Formula	System	Functional	Remark	Shortest F_ads–Hf_surf bond distance [Å]	Largest change in Si-F bond length on adsorption [Å]
SiF4 precursor or reactant on a fluorinated monoclinic HfO2(-111) surface with 18.3 fluorine atoms per nm²	adsorbed without dissociation, 0.76/nm²	r2SCAN+rVV10	the surface is metastable, as it has a lower form	2.64	0.028